{"formula": "TiRu3Al6", "sg": "Amm2", "case": "+2% biaxial strain in the (010) plane, other dimensions held", "xc": "PET-MAD-S 1.6 (machine-learned potential)", "energy relative to the unstrained structure [meV per atom]": 12.33, "⟨σ_∥⟩ (tension positive) [GPa]": 6.651}
{"formula": "CoAg", "sg": "P-6m2", "case": "-3% biaxial strain in the (11-20) plane", "xc": "MACE-MPA-0 (machine-learned potential)", "volume [A^3/atom]": 14}
{"formula": "CsPbBr3 (cesium lead tribromide)", "sg": "I4/mcm", "xc": "HSE06@PBE", "theoretical direct gap E_g,dir [eV]": 2.272}
{"formula": "Ca2Cu6P5", "sg": "I4/mmm", "case": "+1% biaxial strain in the (001) plane", "xc": "DFT (PBE)", "remark": "doubtful", "⟨σ_∥⟩ (tension positive) [GPa]": 1.304}
{"formula": "Cs2CdSe2O6", "sg": "R-3m", "xc": "PW91", "conduction-band effective mass [m₀]": 0.61}
{"formula": "GaSe", "case": "sheet", "xc": "DFT (PBE)", "CBM depth below vacuum [eV]": 4.0}
{"formula": "BSb", "sg": "F-43m", "xc": "DFT (PBEsol)", "hole effective mass (harmonic mean over directions) [m₀]": 0.202}
{"formula": "FePtNi2", "sg": "P2/m", "xc": "DFT (PBEsol)", "theoretical density [g/cm3]": 12.74, "nearest-neighbor distance averaged over all atoms [Å]": 2.553, "lattice parameter along the a axis [Å]": 4.393, "unit cell dimension b [Å]": 2.612, "unit-cell parameter c [Å]": 4.436, "interaxial angle β in the conventional cell [°]": 109.3}